Calculated properties

According to r2SCAN-D4//PBE0-D3(BJ), the gas-phase reaction Zr(N(CH3)2)4 → Zr(N(CH3)2)3 + N(CH3)2 (remark: not checked against measurements) has a reaction enthalpy at 298 K of 339.1 kJ/mol.
At the r²SCAN level, N on O's site in bixbyite In2O3 in Ia-3 (in its lowest form at each charge) (remark: not checked against measurements) shows a min eig(Pij), elastic dipole tensor, q = -1, EF − E_VBM = 0 (positive for expansion) of 3.0 eV, an intermediate principal value of the elastic dipole tensor (positive = expansive) for charge state -1, Fermi level at the VBM of 3.4 eV and a largest principal value of the elastic dipole tensor in charge state -1 with the Fermi level at the VBM (positive for lattice expansion) of 3.8 eV.
According to RPBE//rev-vdW-DF2, adsorbed Ni(CO)4 on NiSi(111) (mixed Ni/Si termination, 2.6 Si/nm² preadsorbed) (cell cross-section 1.16 nm^2) (remark: the same calculation in rev-vdW-DF2 missed its lab check on clean surfaces; an adsorbed state may be short-lived; it binds differently on the clean surface) has an adsorption energy penalty vs. the clean surface (positive = weaker binding) of -0.30 eV.
At the HSE06 level, the point defect Pt_{Si} in diamond cubic Si (N↑ − N↓ equivalent to 0 μB at q = 0 and 1 μB at q = -1) (remark: the spin is unsure) shows a (0/−1) thermodynamic transition level above the valence band edge of 0.89 eV and a (0/−1) thermodynamic transition level below the conduction band edge of 0.25 eV. Experiment gives Si (Fd-3m) a defect level above the valence band of 0.42 eV (for Pt, acceptor, lower of two levels) and a defect level below the conduction band of 0.23 eV (for Pt, acceptor, -/0, substitutional).
According to r²SCAN, interstitial O at the coincidence interface of C54 TiSi2(001) with bcc Ta(110) (one impurity atom per 1.18 nm², supercell of 6:15 surface unit cells, 10.7° in-plane rotation, 1.6% and 0.2% strain applied to tantalum, indexed with a < b < c) (remark: not checked against measurements; an idealized interface, with no sites tried inside the Ta) has a most negative segregation energy from an interstitial site in bulk TiSi2 (negative if segregation is favoured) of -2.82 eV.
At the ωB97M-V//ωB97X-D3(BJ) level, vapor-phase SiH3(NH2) splitting into neutral SiH3 and NH2 fragments (remark: not checked against measurements) shows a BDE(0 K) of 4.40 eV.
According to optB88-vdW//rev-vdW-DF2, H* on Ir(111) with 9.7 pre-adsorbed O* per nm² (cell cross-section 1.03 nm^2) (remark: the same calculation in rev-vdW-DF2 missed its lab check on clean surfaces; the layer rearranges into a higher form than its reference, and a lower one may exist; the search may have missed a lower arrangement of the layer) has a ΔE_form, H2(g) reference of 0.01 eV and an adsorption energy penalty vs. the clean surface (positive = weaker binding) of 0.48 eV.
At the HSE06 on r2SCAN geometries level, an O atom (bonded to 2 In and 1 Zn; to 2 In and 2 Zn without the defect; 2.30 Å from the defect) at an O vacancy (charge +2; the missing O was bonded to 4 In; nearest metals In at 2.4 Å, In at 2.4 Å, In at 2.5 Å, In at 2.7 Å and Zn at 3.0 Å) in non-crystalline In-Zn oxide of metal composition In:Zn = 1:2 (remark: such values missed their lab check; a learned potential made the glass; the structure isn't a minimum in HSE06) shows a ¹⁷O C_Q of 3.04 MHz.
At the rev-vdW-DF2 level, CH3CH2C(O)CHCHCHCHCH* → CH3CH2C(O)CHCHCCHCH* + H* on Mo(110) (remark: not checked against measurements) shows a ΔE_rxn (species adsorbed separately) of -0.48 eV.
According to RPBE+D4, Ir(111) under a methylated silica monolayer that faces it with 4 hydroxyl groups per Si8O12 cell (mimicking a low-k dielectric surface) (remark: not checked against measurements; an idealized interface; its dispersion energy is unsure) has a work of adhesion of the interface of 0.406 J m-2.
At the rev-vdW-DF2 level, BHOC(CH3)(CHC(CH3)(O)) on Cu(111) (remark: some starts fell apart, so it may be short-lived) shows a net adsorbate charge (Bader partitioning of the electron density) of -0.26 e, an adsorption-induced work function change at a coverage of one adsorbate per 0.9 nm² of -0.99 eV and a wavenumber of the stiffest harmonic adsorbate mode of 3072 cm^-1.
According to RPBE on r2SCAN geometries, substitutional Mg on the Ti site in amorphous Ti42Si8N50 (avg. over sites) (remark: not checked against measurements; a learned potential made the glass; some hops don't start from their lowest state; some hops differ from the host atom's; only 2 sites gave a value; sites were chosen for an easy hop of the host's atom) has an energy gained on bringing a Ti vacancy from far away to a neighbouring site of 0.02 eV.
At the transition-state theory on rev-vdW-DF2//r2SCAN+rVV10 level, the reaction [C2H5O]* + MoO2Cl2 → Cl* + [C2H5O]MoO2Cl at a full inhibitor layer of ethanol (bound by EtOH → C2H5O* + ½ H2; 6.7 per nm²) on bare TiN(100) (1.78 nm² cell, gas at 10 Pa) (remark: not checked against measurements; with estimated vibrations) shows a log10 of the reverse rate constant in s⁻¹ at 400 °C of 9.5 and a log10 of the reaction probability at 400 °C of -15.9.
According to rev-vdW-DF2, cyclo[CCHCHCHCH](ads) on Ru(10-11) has a minimum adsorbate–surface C–Ru distance of 2.07 Å, a longest C-C bond length in the adsorbate of 1.49 Å and a longest intra-adsorbate C-H bond length of 1.12 Å.
At the r2SCAN + Boltzmann transport with a constant relaxation time level, BaCuP in P63/mmc (r2SCAN-optimized geometry) (remark: this method missed its lab check on Hall coefficients for a constant mean free path; the mean Hall coefficient's sign depends on the scattering that is assumed; so anisotropic that a polycrystal's value can lie far from the mean) shows a 295 K ordinary Hall coeff. (low field, B along a, − for electrons, + for holes) of -37.8 ×10⁻¹⁰ m³/C, a low-field ordinary Hall coefficient RH at 295 K for B ∥ c of 80.6 ×10⁻¹⁰ m³/C and a direction-averaged ordinary low-field Hall coefficient RH at 295 K (negative for electrons) of 1.68 ×10⁻¹⁰ m³/C.
At the r2SCAN+rVV10 level, HF/TiO2(110) (rutile, 1.7 molecules nm⁻² adsorbed on the clean surface) (1.15 nm^2 surface supercell) (remark: a rebuilt layer, which a real surface needn't reach; sensitive to the slab's thickness) shows an average Bader charge on added H atoms coordinated to 1 O of 0.64 e and a ⟨d(H–O)⟩ for added H bonded to 1 O of 0.977 Å.
According to ωB97M-V/SMD//B3LYP-D4 with 12 explicit outer waters and a learned potential's vibrations, the aqueous conversion of [Ga(NH3)3(OH)(H2O)2]²⁺ (octahedral, singlet) to [Ga(NH3)3(OH)]²⁺ (tetrahedral, singlet) (reaction balanced with liquid water) (remark: not checked against measurements; unsure by about 10 kJ/mol) has a change in standard Gibbs free energy at 25 °C of 50.0 kJ/mol.
At the r²SCAN level, an O atom (bonded to 2 In and 1 Ga; 2.81 Å from the defect) at interstitial H (charge +1; as a hydroxyl; nearest metals Ga at 2.4 Å, Ga at 2.5 Å, In at 2.5 Å, In at 2.6 Å and Ga at 3.1 Å) in non-crystalline In-Ga oxide of metal composition In:Ga = 1:1 (remark: such values missed their lab check; a learned potential made the glass) shows a ¹⁷O C_Q of 4.57 MHz and a quadrupole asymmetry parameter η of 0.13.
According to harmonic transition-state theory on r2SCAN+rVV10//rev-vdW-DF2, the reaction Ti(N(CH3)2)3(Cp)* → Ti(N(CH3)2)3* + (Cp)* on Si-terminated C54-TiSi2(111) (remark: the same calculation in rev-vdW-DF2 missed its lab check on barriers; a much lower path may exist; DFT didn't follow the whole path) has a log10 of the forward rate constant in s⁻¹ at 200 °C of 0.9, a log10 of the forward rate constant in s⁻¹ at 300 °C of 3.2, a log10 of the forward rate constant in s⁻¹ at 400 °C of 4.7 and a log10 γ at 300 °C, γ = reaction probability per gas-surface collision of -6.1.
According to GGA-PBEsol, Sn-doped monoclinic ZrO2 (P21/c) with 37.5% of cation sites substituted (stress-free, Zr20Sn12O64 SQS supercell, one configuration) (remark: not checked against measurements; the monoclinic phase is strongly distorted) has a direction-averaged optical permittivity of 5.11.
According to HSE06, the point defect V_{In} in InGaZnO4 in P2/m (with an ordered cation distribution, In sublattice site surrounded by 6 O at 2.19 Å on average, net spin moment 1 μB when the charge is 0 and 2 μB when it is -1, in a metastable geometry when it is 0) (remark: may be a broken-symmetry spin state; one charge is never the lowest (negative U)) has a (0/−1) thermodynamic transition level above the valence band edge of 0.61 eV and a (0/−1) thermodynamic transition level below the conduction band edge of 2.41 eV.
According to GGA-PBEsol, the (3 -1 1) facet of NiAl in Pm-3m (unreconstructed, vicinal to Al-ended (100), lowest-energy edge termination in PBEsol at midway chemical potentials, whose least coordinated atom is Al with 7 neighbours, with 1 fewer Al atom per period than the crystal and its terraces would have) (remark: not checked against measurements) has a vacuum work function of 4.3 eV.
According to ωB97M-V/SMD//B3LYP-D4, the aqueous cleavage of the Si-O bond of Si(OH)3-OSiH3 (a cluster model of SiO2) by F⁻ with NH4⁺ (3 further explicit waters, etchant at 1 mol/L, its parts already together, associative path) (remark: this method missed its lab check) has an electronic energy of the pre-reaction complex with respect to the separated reactants of -61.3 kJ/mol, an Eel(TS1, Si-F formation) − Eel(separated reactants) of -36.9 kJ/mol, a relative electronic energy of the adduct intermediate (separated reactants set to zero) of -60.8 kJ/mol, an electronic energy change from the isolated reactants to transition state 2 (Si-O bond dissociation) of -13.3 kJ/mol and an electronic energy of the product complex relative to the isolated reactants of -37.2 kJ/mol.
According to transition-state theory on r2SCAN+rVV10, the etch step (*N)3Si(NH2) + HF(g) → (*N)2SiF(NH2) + *NH (HF breaking the Si-N back bond, with a neighbouring group of the surface as the proton's relay) on β-Si3N4(10-10) with 4.5 × 10¹⁴ NH2/cm² and 4.5 × 10¹⁴ NH/cm² (supercell cross-section 1.32 nm²) (remark: this method missed its lab check on barriers) has a log10 of the reaction rate per free site in s⁻¹ from the gas phase at 1 Torr and 250 °C of -6.9, a log10 of the reaction rate per free site in s⁻¹ from the gas phase at 1 Torr and 600 °C of -3.0, a log₁₀ of the surface reaction rate constant k (s⁻¹) from the adsorbed state at 25 °C of -19.2, a log₁₀ of the surface reaction rate constant k (s⁻¹) from the adsorbed state at 250 °C of -5.4 and a log₁₀ of the surface reaction rate constant k (s⁻¹) from the adsorbed state at 600 °C of 1.9.